First-principles data

## zinc-blende Ge<sub>0.5</sub>Si<sub>0.5</sub>, Si-site Mg, ordered host lattice, charge-neutral defect with 2 unpaired electron spins, N<sub>defect</sub> = 1 x 10^20 cm^-3
PBEsol (partly with r2SCAN force constants) + T-matrix and Boltzmann transport results
remark: the same calculation in r2SCAN missed its lab check; leaves out scattering by the defect's spin or reorientation; the change in the bonds probably reaches beyond the atoms calculated; rough, as its electronic state depends on the k-points; the real, disordered material conducts heat much less well
mean phonon-defect scattering rate τ⁻¹ at a frequency of 0.5 THz: 0.077 ns⁻¹
mean phonon-defect scattering rate τ⁻¹ at a frequency of 1 THz: 1.5 ns⁻¹
mean phonon-defect scattering rate τ⁻¹ at a frequency of 1.5 THz: 15 ns⁻¹
mean phonon-defect scattering rate τ⁻¹ at a frequency of 2 THz: 150 ns⁻¹
mean phonon-defect scattering rate τ⁻¹ at a frequency of 3 THz: 87 ns⁻¹
mean phonon-defect scattering rate τ⁻¹ at a frequency of 4 THz: 87 ns⁻¹

## substitutional Cl at the Zr site 1.1 Å below the Si-terminated ZrSi<sub>2</sub>(021) surface, lattice parameters c < a < b, Cl relaxed off-site
rev-vdW-DF2 results
remark: metastable, as the impurity lies over 1 eV lower away from the site
distance between Cl and the closest Zr atom: 2.62 Å

## vacancy-compensated Sc-doped HfO<sub>2</sub> in the antipolar Pbca structure, 6.25% Sc on cation sites, 1.56% V_O on O sites, in-plane lattice fixed to the polar phase's (111) plane at +2% biaxial strain, most stable orientation of this phase, one Hf<sub>30</sub>Sc<sub>2</sub>O<sub>63</sub> special quasirandom structure
r2SCAN+rVV10 results
mean Bader charge on Sc atoms: 2.12 e
mean Bader charge on Hf atoms: 2.73 e
mean Bader charge on O atoms: -1.37 e

## hydroxylated α-Al<sub>2</sub>O<sub>3</sub>(0001) (15.3 bridging OH/nm²), band of the O-H stretch of weakly hydrogen-bonded OH bonded to two Al (the higher in wavenumber of 2 such; one mode per cell) at the reacting site before the step O-SiMe3* + ZnEt2 → O-ZnEt* + SiMe3Et (earlier: SiMe3(NMe2) binds at O-H and loses NMe2 as HNMe2), 1.4 nm² surface cell
rev-vdW-DF2 results
bond length averaged over the stretching bonds: 0.966 Å